Simulation summary

Formula & System & Method & Remark & IP [eV] & experiment \\
\hline
ordered Sn$_{0.25}$Ge$_{0.75}$O & 2D sheet & r2SCAN & doubtful & 5.65 & - \\
w-aluminum nitride & (10$\bar{1}$0) facet, 16.2-Å-thick slab & PBE & - & 5.61 & AlN (P63mc): ionisation energy = 9.5 eV (air-exposed epitaxial film, unchanged after sputter and anneal, synchrotron ARUPS) \\